DFT results

Crystal	Case	Method	Largest ∠F–Ge–N [°]
gaseous GeF4(py)⁻	doublet, anion of: tetrafluoro(pyridine)germanium	ωB97X-D3(BJ)	120